Computed values

LaNi2Zn5(010) surface (space group No. 71), 10.8 Å thick; BLYP; work function φ 2.70 eV
MgIr2Sn2, thin (10-10)-oriented layer, thickness: approx. 12 Å, indexing: ordered cell, substitution: Pt for outermost Ir; optB86b-vdW; work function φ 4.77 eV